Calculated properties

crystal  space group  case  theory  result
AgInTeS  #24  under uniaxial strain of -1% in the [100] direction  PBEsol  strain-induced change in total energy 0.201 meV per atom; stress along the uniaxial loading direction (positive for tension) -0.220 GPa
CoPd₄NiSn₂  #38  fixed AuPd₄NiSn₂ cell  PBEsol  nearest-neighbor distance averaged over all atoms 2.737 Å; average nearest-neighbor distance at the 12-coordinate Co site 2.798 Å